Computed values

| Crystal | System | Functional | Defect bond length d_O-Si (shortest) [Å] | net spin magnetic moment [μ_B] |
|---|---|---|---|---|
| alpha-quartz silicon dioxide | interstitial O ($\mathrm{O_{i}}$), q = -1, point group C1 | r²SCAN | 1.707 | 1 |